Computed values

Formula	Space group	Case	Theory	Remark	Result
TiN (titanium mononitride)	-	Ce at the Ti position (Ce_Ti), 1 out of 16	DFT (PBEsol)	-	DOS within ~0.4 eV of E_F 0.414 states/eV per atom
tetragonal B2CNdNi2	I4/mmm, tetragonal	-	BEEF-vdW	doubtful: the cells may be in different spin or electronic states, so their differences needn't come from the stated change	DOS within ~0.4 eV of E_F 0.802 states/eV per atom; spin polarization near E_F 54.63 %
La2Pt4SnSi3	C222	-	r2SCAN meta-GGA	-	DOS within ~0.4 eV of E_F 0.480 states/eV per atom
B11 AgTi	-	Bi at the Ti position (Bi_Ti), 1 out of 16	mBEEF	-	DOS within ~0.4 eV of E_F 0.584 states/eV per atom
orthorhombic NiTaV2	Ama2, orthorhombic	-	BLYP	-	DOS within ~0.4 eV of E_F 1.298 states/eV per atom
hexagonal CrN4V2W	P-6m2, hexagonal	-	vdW-DF-cx	-	DOS within ~0.4 eV of E_F 0.509 states/eV per atom
tetragonal GeMoSi3W	P4/mmm, tetragonal	neutral missing Si atom (v_Si) (next to 1 Ge, 4 Mo, 4 Si and 1 W), cell size N_atoms = 48	optPBE-vdW	-	DOS within ~0.4 eV of E_F 0.269 states/eV per atom
trigonal AsB6N3P2	P3m1, trigonal	neutral missing As atom (v_As), cell size N_atoms = 48	HSE06 hybrid DFT	-	DOS within ~0.4 eV of E_F 0.061 states/eV per atom
orthorhombic Mo2Se8TaW	Imm2, orthorhombic	-	GFN1-xTB (tight binding)	-	DOS within ~0.4 eV of E_F 0.373 states/eV per atom
cubic CuMgPtSc	F-43m, cubic	neutral missing Cu atom (v_Cu), cell size N_atoms = 32	r2SCAN meta-GGA	-	DOS within ~0.4 eV of E_F 0.556 states/eV per atom
monoclinic CaCu8Zn4	C2/m, monoclinic	Hg at the Zn position (Hg_Zn), 1 out of 8	r2SCAN+SOC	-	DOS within ~0.4 eV of E_F 0.338 states/eV per atom
orthorhombic As2Ni5	Ibam, orthorhombic	-	HSE12s	-	DOS within ~0.4 eV of E_F 0.357 states/eV per atom